Ti<sub>4</sub>ZnInN<sub>2</sub> [P-6m2, No. 187] was studied in r2SCAN+D3(BJ), where its N(E) within ~0.4 eV of E<sub>F</sub> equals 0.436 states/eV per atom.
The (110) surface of Rb<sub>3</sub>RhH<sub>6</sub> [Fm-3m, No. 225] (12.2 Å film) was studied in r2SCAN+rVV10 (remark: doubtful: it includes the strain energy of another functional's geometry), where its γ<sub>surf</sub> equals 0.45 J/m^2.